Simulation summary

* B1 N1 [#216], substitutional Mo impurity at the B site (Mo_B), defect charge +1, spin magnetic moment 2 μB: DFT-r2SCAN onsite force constant Φii of the molybdenum atom along any direction 38.0 eV/Å²
* zinc-blende AlP [F-43m], Mo on Al's site, charge +1, 2 unpaired electrons: DFT-PBEsol onsite force constant Φii of the molybdenum atom along any direction 16.3 eV/Å²
* diamond (C), interstitial Mo atom (Mo_i), charge state q = 0: DFT-PBEsol (remark: from a small supercell, whose images affect the defect strongly) on-site force constant of Mo along the softest direction 57.7 eV/Å², Mo self-force constant in the principal direction of intermediate stiffness 65.8 eV/Å², Mo self-force constant along the stiffest principal axis 76.0 eV/Å²
* diamond-cubic Ge [Fd-3m], Mo on Ge's site, neutral, 2 unpaired electrons: DFT-PBEsol (remark: from a small supercell, whose images affect the defect strongly; the host's gap nearly or wholly closes in this functional) onsite force constant Φii of the molybdenum atom along any direction 13.6 eV/Å²
* alpha-Al2O3 [#167], substitutional Mo impurity at the Al site (Mo_Al), charge q = 0, 2S = 3: DFT-r2SCAN on-site force constant of Mo along the softest direction 30.8 eV/Å², Mo self-force constant in the principal direction of intermediate stiffness 35.8 eV/Å², Mo self-force constant along the stiffest principal axis 35.8 eV/Å²
* cubic BAs, substitutional Mo impurity at the B site (Mo_B), charge state -1: DFT-HSE06 (remark: from a small supercell, whose images affect the defect strongly) onsite force constant Φii of the molybdenum atom along any direction 27.1 eV/Å²
* Ga1 P1, substitutional Mo impurity at the Ga site (Mo_Ga), charge state -1: DFT-HSE06 (remark: from a small supercell, whose images affect the defect strongly) onsite force constant Φii of the molybdenum atom along any direction 19.6 eV/Å²
* Ga1 N1, substitutional Mo impurity at the Ga site (Mo_Ga), defect charge +1, spin magnetic moment 2 μB: DFT-PBEsol (remark: from a small supercell, whose images affect the defect strongly) on-site force constant of Mo along the softest direction 17.8 eV/Å², Mo self-force constant in the principal direction of intermediate stiffness 23.0 eV/Å², Mo self-force constant along the stiffest principal axis 23.0 eV/Å²